DFT results

Crystal & Space group & System & Functional & Remark & Result \\
\hline
FeMoCr & Cmmm & - & SCAN+rVV10 & doubtful & near-Fermi-level density of states (DOS, window half-width ≈ 0.4 eV) 0.622 states/eV per atom; DOS spin polarization near E$_F$ 11.63 %; largest local spin magnetic moment μ$_{spin}$ 2.758 μ_B \\
Mo$_5$Sb$_4$ & I4/m & point defect $\mathrm{Si_{Sb}}$, 1 out of 12 & r2SCAN meta-GGA & - & near-Fermi-level density of states (DOS, window half-width ≈ 0.4 eV) 0.542 states/eV per atom \\
Pb$_2$K$_3$Cl$_8$ & P$\bar{1}$ & - & PBEsol+D3 & - & near-Fermi-level density of states (DOS, window half-width ≈ 0.4 eV) 0.324 states/eV per atom \\
Al$_6$CoRh$_3$Ru$_2$ & Fmmm & point defect $\mathrm{Ga_{Al}}$ (next to 4 Rh and 4 Ru), 1 out of 12 & DFT (PBEsol) & doubtful & near-Fermi-level density of states (DOS, window half-width ≈ 0.4 eV) 0.294 states/eV per atom \\
BiPtLa & P6$_3$mc & point defect $\mathrm{Va_{La}}^{0}$, simulation box of 54 atoms & DFT (PBEsol) & - & near-Fermi-level density of states (DOS, window half-width ≈ 0.4 eV) 0.289 states/eV per atom \\
Ga$_4$ZnAu$_3$La$_2$ & P$\bar{4}$m2 & point defect $\mathrm{In_{Ga}}$ (site 1 of 3), 1 out of 16 & SOGGA & - & near-Fermi-level density of states (DOS, window half-width ≈ 0.4 eV) 0.472 states/eV per atom \\
FeMnBr$_4$ & R$\bar{3}$m & - & r2SCAN+rVV10 & doubtful: the run may have ended in a false, metastable or unconverged electronic or spin state & near-Fermi-level density of states (DOS, window half-width ≈ 0.4 eV) 0.374 states/eV per atom; DOS spin polarization near E$_F$ -99.99 % \\
La2Ir5B4 & Fmmm & neutral Ir vacancy (site 1 of 3), 33-atom cell & HSEsol & - & near-Fermi-level density of states (DOS, window half-width ≈ 0.4 eV) 0.195 states/eV per atom \\
InIr$_2$Sc & Fm$\bar{3}$m & - & r2SCAN meta-GGA & - & near-Fermi-level density of states (DOS, window half-width ≈ 0.4 eV) 0.300 states/eV per atom \\
Al$_4$Cu$_2$NiIr & Cmm2 & point defect $\mathrm{Ir_{Ni}}^{0}$, simulation box of 32 atoms & DFT-LDA & - & near-Fermi-level density of states (DOS, window half-width ≈ 0.4 eV) 0.245 states/eV per atom \\
Heusler FeCo$_2$Si & - & point defect $\mathrm{Li_{Fe}}$, 1 out of 8 & r2SCAN meta-GGA & - & near-Fermi-level density of states (DOS, window half-width ≈ 0.4 eV) 0.186 states/eV per atom; total spin magnetic moment of the cell 41 μ_B; largest local spin magnetic moment μ$_{spin}$ 3.019 μ_B \\
Mn3CoSe4 & P-43m & - & WC & not the ground state & near-Fermi-level density of states (DOS, window half-width ≈ 0.4 eV) 0.897 states/eV per atom; DOS spin polarization near E$_F$ 3.07 %; largest local spin magnetic moment μ$_{spin}$ 3.741 μ_B; magnetocrystalline anisotropy per atom (positive favours an easy axis over an easy plane) 0.000 meV per atom; MAE per unit volume (positive for easy-axis anisotropy) 0.000 MJ/m³; m$_L$ (most magnetic element) 0.017 μ_B \\